Crystal & Symmetry & Method & v$_{t}$ (polycrystal) [km s⁻¹] & Elastic Debye temperature θ$_{D}$ [K] \\
\hline
BaRuCdH$_{6}$ & Cm, #8 & PBEsol & 2.126 & 311.3 \\